Computed values

Task: estimate the r2SCAN on HSE06 geometries result for cobalt incorporated on the zirconium sublattice in monoclinic O₂Zr (space group P2₁/c) (charge 0, spin 5/2, about C1 symmetry).
Answer: net spin on all the Co atoms 3.10 electrons, net spin on all the O atoms 1.90 electrons and net spin on all the Zr atoms 0.00 electrons

Q: What does DD-PBE0 on HSE06 geometries give for cobalt incorporated on the magnesium sublattice in MgO (charge +2, spin 1/2, about D3d symmetry)?
A: The net spin on all the Co atoms is 1.32 electrons, the net spin on all the Mg atoms is 0.01 electrons and the net spin on all the O atoms is -0.33 electrons.

Q: What does PBEsol on HSE06 geometries give for cobalt incorporated on the hafnium sublattice in hafnon (HfO₄Si) (charge 0, spin 5/2, about Cs symmetry)?
A: The net spin on all the Co atoms is 3.07 electrons, the net spin on all the Hf atoms is 0.01 electrons, the net spin on all the O atoms is 1.89 electrons and the net spin on all the Si atoms is 0.03 electrons.